Simulation summary

Task: estimate the vdW-DF2 result for Zr₃NiO (Cmcm).
Answer: volume per atom 17.2 Å³/atom

Q: What does DFT (r2SCAN) give for ordered In₀.₅Al₀.₂₅Ga₀.₂₅Se (P1)?
A: The volume per atom is 27.9 Å³/atom.

Task: estimate the DFT (r2SCAN) result for ordered ThNBr₀.₂₅Cl₀.₇₅ (I4mm).
Answer: low-frequency dielectric constant 22.7

Q: What does optPBE-vdW give for RbAuICl (R3m) (remark: doubtful: it relaxed to a cell whose proportions differ from the given one's by over 8%; without LO-TO splitting)?
A: The ω_max(Γ) is 290 cm-1.